DFT results

Calculations on Sc2SeN [P4/mmm] with DFT (PBE) (remark: doubtful: the cell and its end members may not have kept one structure) yield an energy of mixing from ScSe and ScN in the Fm-3m structure of 505.2 meV/atom.